Calculated properties

Within HSE06 ΔSCF on r2SCAN+rVV10 geometries, a Cl atom (in Cl3Hf; bonded to Hf, and to Ga of the surface) of the adsorbed product of the step O-H* + HfCl4 → O-HfCl3* + HCl on a-InGaZnO4 (6.9 OH/nm²) (coverage 0.86 per nm²) (remark: not checked against measurements; one small patch, and a learned potential made the glass; the surface is metastable, as it has a lower form; the product may have lower forms) is found to have an E_B(Cl 2p3/2) − E_B(Cl 2p3/2, Cl bonded to Hf in HfCl4 gas) of -2.11 eV.

the third transition state for H2SO4-assisted hydrolysis of the Si–N bond in the silicon nitride cluster model Si(NHSiH3)2F-NHSiH3 in aqueous solution (3 further explicit waters, etchant at 1 mol/L, its parts already together, associative path; at this point: Si-O forms) was studied in B3LYP-D4/C-PCM, where its length of the Si–N bond to the leaving group equals 1.883 Å, its magnitude of the imaginary vibrational frequency equals 81 cm-1, its silicon–oxygen separation along the forming bond equals 2.999 Å and its angle θ between the incipient bond and the bond to the leaving group (LG) equals 64 deg.

Mn on Si's site in diamond cubic Si (Fd-3m) (charge -2, spin 5/2, about Td symmetry, nucleus: Si with 3 Si at 2.33 Å and 1 Mn at 2.43 Å, 2.43 Å from the atom with the most spin, mean of 4 alike) was studied in r2SCAN on HSE06 geometries, where its N↑ − N↓ in the atom's Voronoi cell equals 0.042 electrons.

Within rev-vdW-DF2 on r2SCAN+rVV10 geometries, one He atom in a-SiO2 (at one cell's bottleneck, in a ring of 9 Si and 9 O atoms, centred 2.63 Å from the nearest atom of the undisturbed glass, closest contact He to O 2.66 Å) (remark: not checked against measurements; a learned potential made the glass) is found to have a permeation barrier (highest point on the lowest-barrier path through the glass, relative to the free gas) of 0.01 eV and a migration barrier from the lowest-energy site to the highest saddle point on the most favorable path through the glass of 0.06 eV.